Computed values

Calculations on substitutional Ni on the Si site in zincblende Si0.5Ge0.5 (F-43m) (an ordered alloy, charge -1, spin 1/2, about Cs symmetry) with HSE06 (remark: not the lowest state that a search found; not HSE06's ground state) yield a total germanium spin population of 0.04 electrons, a total nickel spin population of 0.89 electrons and a total silicon spin population of 0.07 electrons. Calculations on Hf on Ge's site next to interstitial H in alpha-quartz GeO2 (P3121) (charge 0, spin 1/2, about C1 symmetry) with HSE06 (remark: this charge is never the stable one) yield a total germanium spin population of 0.45 electrons, a total hydrogen spin population of 0.02 electrons, a total hafnium spin population of 0.06 electrons and a total oxygen spin population of 0.48 electrons. With r2SCAN on HSE06 geometries, we obtain for Ge on Y's site next to Ge on Y's site in cubic Y2O3 (Ia-3) (charge +1, spin 1/2, on the Y site with 6 O at a mean 2.28 Å and the Y site with 6 O at a mean 2.28 Å, about C1 symmetry) (remark: this charge is never the stable one) a total germanium spin population of 0.48 electrons, a total oxygen spin population of 0.48 electrons and a total yttrium spin population of 0.04 electrons. With HSE06, we obtain for substitutional Ge on the Si site next to substitutional Sn on the Si site in low quartz (SiO2) (charge -1, spin 1/2, about C1 symmetry) (remark: a lower, rearranged state exists) a total germanium spin population of 0.01 electrons, a total oxygen spin population of 0.56 electrons, a total silicon spin population of 0.01 electrons and a total tin spin population of 0.41 electrons.